Simulation summary

Compound, Symmetry, System, Method, Remark, Electron band mass [m_e]
orthorhombic Al₃As₂Sb, Pmn2₁, -, LDA, -, 0.35
tetragonal SrGaAlS₄, P4/nbm, -, HSE06, -, 0.38
monoclinic Pb₃SSe₂, P2₁/m, -, r2SCAN, doubtful, 0.16
monoclinic Cs₄Pb₄I₇Cl₅, Pm, -, r2SCAN, -, 0.85
triclinic TaV₃O₁₀, P1, -, PBEsol, doubtful, 3.15
Al2S2Se, C2/m, "sheet, 1 layer", HSE06+D3, -, 0.73
tetragonal double perovskite Cs₂AgAuCl₆, -, -, OFR2, -, 0.68
tetragonal Sc₂GeO₅, I4₁/amd, -, MGGAC, -, 0.69
monoclinic Sn₂SiS₄, Cm, -, HSE06, "doubtful: the cells may differ in a second way, such as a distortion that only some of them made, so their differences needn't come from the stated change", 0.83
HfSnPtSe6, R3, -, HSE06+D3(BJ), -, 1.14
Mg2ZnHgTe4, Pm, -, AM05, -, 0.11
tetragonal Y₄Cd₂MgZnAs₄O₄, I4̄2m, -, PBEsol, -, 1.02
monoclinic Sr₂TeH₂, C2/m, -, HSE06, doubtful, 0.37
tetragonal ZrPbO₄, I4₁md, -, r²SCAN+rVV10, -, 0.29
orthorhombic LuScS₂Br₂, Pmm2, -, rev-vdW-DF2, doubtful, 1.66
Zn12Sb5As3O24, P1, -, HSE06, -, 2.19
orthorhombic CsK₂Br₃, Immm, -, TASK, -, 0.45
triclinic InAlGa₂P₂Sb₂, P1, -, r2SCAN, doubtful, 0.18
monoclinic In₂Ga₂S₃Se, Cm, -, r²SCAN+D3(BJ), -, 0.19
monoclinic InGaSe₃, P2₁/m, "two-dimensional (2D) nanosheet, 3-layer stack", rVV10, -, 0.27
trigonal Pb₆Se₅Te, P3̄m1, -, r2SCAN, doubtful, 0.16
trigonal CuI, P3̄m1, "two-dimensional (2D) nanosheet, 2-layer stack", rVV10, -, 0.27
triclinic ZnGa₂SeTe₃, P1, -, HSE06, -, 0.21
tetragonal Y₂TaBiO₈, I4̄m2, -, r²SCAN+rVV10, -, 0.79
monoclinic Sc₂In₂GaN₅, C2/m, -, HSE06, -, 0.21
hexagonal RbCaCO₃F, P6̄m2, -, r2SCAN, -, 0.57
monoclinic Mo₄S₂Te₃Se₃, Pm, -, r²SCAN+rVV10+SOC, -, 0.65
tetragonal KLiZnTe₂, I4̄m2, -, PBEsol, -, 0.17
tetragonal CaSnSeS, I4̄m2, -, vdW-DF2, -, 0.11
monoclinic Bi₂SSeI₂, Pm, -, HSE06+D3, -, 0.28
LuScV2O8, I-4, -, PBEsol, doubtful, 2.66
monoclinic CdMg₄ZnO₆, Cm, -, LDA, -, 0.28